First-principles data

α-cristobalite SiO₂(101) surface with 4.9 single silanol groups/nm², reaction B-O-H* + ZrCl4 → B-O-ZrCl3* + HCl (next cycle's ligand exchange; following O-H* + BCl3 → O-BCl2* + HCl and then O-BCl2* + H2O → O-BCl(OH)* + HCl and then O-BCl(OH)* + H2O → O-B(OH)2* + HCl; the grafted B is bonded to one O of the surface), 1.63 nm² surface cell by r²SCAN+rVV10 (remark: not checked against measurements) → reactant adsorption energy (negative if bound) -1.14 eV, reaction energy from separated reactants to separated products -0.05 eV, reaction energy from separated reactants to separated products at the most favorable site found -0.34 eV, energy of the adsorbed products relative to the separated reactants, prior to desorption -0.66 eV, desorption energy of the gas-phase product 0.61 eV